{"formula": "Bi4SSe5", "case": "substitutional Sn impurity at the Bi site (site 2 of 4) in a sheet, 1-in-8 replacement", "xc": "DFT (PBE)", "remark": "doubtful: the moment doesn't fit the electron count, so bands are partly filled on this k-mesh", "net spin moment of the cell [μB]": 0.778, "largest spin moment on one atom [μB]": 0.165}